intermetallic W2Mo (Fmmm), (010) face, 6.7 Å thick | GGA-PBE (remark: doubtful: it includes the strain energy of another functional's geometry) | surface energy 3.2 J/m2
ordered LiAlSi0.5Ge1.5O6 (P1) | PBE+D3(BJ) | hole mass (harmonic mean over directions) 2.235 m_e
In2Hf2O7 (indium hafnium oxide) (C2/m) | GGA-PBEsol | volume 15 Å³/atom
ordered PdGe0.5Si0.5 (P2_1), (100) face, 9.9 Å thick | GGA-PBEsol | mean distance to the nearest neighbour 2.471 Å | distance between the film's outermost nuclei 8.504 Å | shortest distance between two atoms 2.395 Å